First-principles data

crystal & case & theory & remark & Bader charge on the attacked In atom [e] & Bader charge on the leaving O atom [e] & Bader charge on the F atom of the molecule [e] & q_Bader(transferred H) [e] \\
\hline
a-InGaZnO4 & reaction In-O + HF → In-F + H-O of one molecule with one In-O bond, at one 2.15 Å bond picked as typical, with the attacked In bonded to 5 O, and the leaving O to 1 Ga, 1 Zn and 2 In at angles of 105°, 106° and 120° to the bond, in the product & r2SCAN+rVV10 & a learned potential made the glass; other bonds change too; the molecule falls apart with no barrier; the attacked bond doesn't fully break & 1.94 & -1.29 & -0.81 & 0.64 \\